harmonic transition-state theory on RPBE//rev-vdW-DF2 predicts that the reaction Mo((CH3)3CN)2Cl2* → Mo(CH3C(CH2)(CH3)N)((CH3)3CN)Cl2* + H* on Mo(110) precovered with 9.1 NH per nm² (simulation cell of 1.75 nm² in the surface plane) (remark: the layer has a lower arrangement that the search missed; the layer rearranges into a higher form than its reference, and a lower one may exist; may be too fast, as any rise to the separated fragments isn't counted) has a log10 of the reactive sticking probability at 300 °C, assuming no blocking by the layer of -23.7.
harmonic transition-state theory on rev-vdW-DF2 predicts that the reaction AlI3* → AlI2* + I* on Al/Ni-terminated NiAl(110) precovered with 2.4 acac per nm² (1.64 nm² cell, acac: acetylacetonate) (remark: this method missed its lab check on clean surfaces' barriers; the saddle has no imaginary mode on a rigid slab; DFT didn't follow the whole path; may be too fast, as any rise to the separated fragments isn't counted) has a log10 of the reactive sticking probability at 300 °C, assuming no blocking by the layer of 0.0.
harmonic transition-state theory on RPBE//rev-vdW-DF2 predicts that the reaction Ru(PhEt)(chd)* → Ru(PhEt)* + chd* on Ru(10-15) precovered with 11.8 H per nm² (1.69 nm² cell, PhEt: ethylbenzene, chd: 1,3-cyclohexadiene) (remark: the barrier may be far too high, as the top wasn't joined to the reactant; any barrier to entering the layer is left out; no saddle, as the path falls straight to the products; may be too fast, as any rise to the separated fragments isn't counted) has a log10 of the reactive sticking probability at 300 °C, assuming no blocking by the layer of -8.7.
harmonic transition-state theory on r²SCAN+rVV10//rev-vdW-DF2 predicts that SiHCl3* dissociation into SiHCl2* and Cl* on Si-terminated TaSi2(10-12) with 15.7 preadsorbed F atoms per nm² (simulation cell of 1.53 nm² in the surface plane) (remark: the same calculation in rev-vdW-DF2 missed its lab check on clean surfaces' barriers; the layer has a lower arrangement that the search missed; the surface itself rearranges; counts from the reactant's rearranged layer; the top may be too high, as its layer is in a higher form than the reactant's; the search may have missed a lower arrangement of the layer; may include a further rebuilding of the surface; further bonds break past the saddle) has a log10 of the reactive sticking probability at 300 °C, assuming no blocking by the layer of -27.6.
harmonic transition-state theory on rev-vdW-DF2 predicts that the reaction Si2Cl6* → 2 SiCl3* on Ni-terminated δ-Ni2Si(100) (axes b < a < c) precovered with 3.8 Cl per nm² (1.05 nm² cell) (remark: this method missed its lab check on clean surfaces' barriers; the barrier may be too high, as the path starts above the reactants' lowest state; the surface itself rearranges; the layer rearranges into a higher form than its reference, and a lower one may exist; any barrier to entering the layer is left out; only an estimate, as no saddle converged; may be too fast, as any rise to the separated fragments isn't counted) has a log10 of the reactive sticking probability at 300 °C, assuming no blocking by the layer of -0.3.
harmonic transition-state theory on r²SCAN+rVV10//rev-vdW-DF2 predicts that HCOOH* → CHOH* + O* on EtCp-precovered Ir(111) (1.2 EtCp/nm²) (simulation cell of 1.61 nm² in the surface plane) (remark: the same calculation in rev-vdW-DF2 missed its lab check on clean surfaces' barriers; any barrier to entering the layer is left out) has a log10 of the reactive sticking probability at 300 °C, assuming no blocking by the layer of -3.9.
harmonic transition-state theory on rev-vdW-DF2 predicts that the reaction Cu(hfac)(vtms)* → Cu(CF3C(O)CC(CF3)O)(vtms)* + H* on Al-terminated θ-CuAl2(001) precovered with 5.5 C2H5 per nm² (1.83 nm² cell, hfac: hexafluoroacetylacetonate, vtms: vinyltrimethylsilane, SiC5H12) (remark: this method missed its lab check on clean surfaces' barriers; the surface itself rearranges; the layer rearranges into a higher form than its reference, and a lower one may exist; any barrier to entering the layer is left out; may be too fast, as any rise to the separated fragments isn't counted) has a log10 of the reactive sticking probability at 300 °C, assuming no blocking by the layer of -26.9.
harmonic transition-state theory on optB88-vdW//rev-vdW-DF2 predicts that RhH(PF3)4* → Rh(PF3)4* + H* on Rh(111) already carrying 7.6 × 10¹⁴ O adatoms/cm² (simulation cell of 1.57 nm² in the surface plane) (remark: the same calculation in rev-vdW-DF2 missed its lab check on clean surfaces' barriers; the layer has a lower arrangement that the search missed; the search may have missed a lower arrangement of the layer; may be too fast, as any rise to the separated fragments isn't counted) has a log10 of the reactive sticking probability at 300 °C, assuming no blocking by the layer of -5.7.
harmonic transition-state theory on optB88-vdW//rev-vdW-DF2 gives the surface reaction SiF3N(CH3)2_ads → N(CH3)2_ads + SiF3_ads at the Co/Si-terminated (100) surface of CoSi (remark: the same calculation in rev-vdW-DF2 missed its lab check on barriers; the saddle is mainly another motion than the bond's breaking) a log₁₀ of the surface reaction probability per collision from the gas phase at 300 °C of -2.5.
harmonic transition-state theory on RPBE//rev-vdW-DF2 predicts that the reaction SiH4* → SiH3* + H* on Ni/Si-terminated NiSi(111) precovered with 1.9 Me-amd per nm² (1.54 nm² cell, Me-amd: N,N'-dimethylacetamidinate) (remark: the search may have missed a lower arrangement of the layer) has a log10 of the reactive sticking probability at 300 °C, assuming no blocking by the layer of -8.2.
harmonic transition-state theory on r²SCAN+rVV10//rev-vdW-DF2 predicts that the reaction HCl* → Cl* + H* on Si-terminated NiSi2(111) precovered with 5.2 Cl per nm² (simulation cell of 1.15 nm² in the surface plane) (remark: the same calculation in rev-vdW-DF2 missed its lab check on clean surfaces' barriers; any barrier to entering the layer is left out) has a log10 of the reactive sticking probability at 300 °C, assuming no blocking by the layer of -2.0.
harmonic transition-state theory on RPBE//rev-vdW-DF2 predicts that the reaction MoF5* → MoF4* + F* on Si-terminated Mo3Si(110) precovered with 7.4 Cl per nm² (1.35 nm² cell) (remark: the saddle has no imaginary mode on a rigid slab; the layer rearranges into a higher form than its reference, and a lower one may exist; any barrier to entering the layer is left out; may be too fast, as any rise to the separated fragments isn't counted) has a log10 of the reactive sticking probability at 300 °C, assuming no blocking by the layer of -21.7.